Calculations on Nb$_{2}$CSn MAX phase with DFT (PBE) yield a density ρ of 8.180 g/cc, a mean nearest-neighbour (NN) spacing of 2.403 Å, an a-axis length of 3.268 Å, a unit cell dimension c of 13.89 Å and an avg. NN distance at the Nb site (3 neighbors) of 2.204 Å. In the lab, Nb2CSn (P63/mmc) shows a density of 8.4 g/cm³ (theoretical density from lattice parameters) and a = 3.241, c = 13.802 Å (211 MAX phase).

With DFT (PBEsol), we obtain for orthorhombic TaSb$_{2}$PO$_{10}$ (Amm2, #38) a density ρ of 4.964 g/cc, a mean nearest-neighbour (NN) spacing of 1.779 Å, an a-axis length of 6.742 Å, a b lattice parameter of 6.711 Å, a unit cell dimension c of 9.100 Å and an avg. NN distance at the P site (5 neighbors) of 1.663 Å.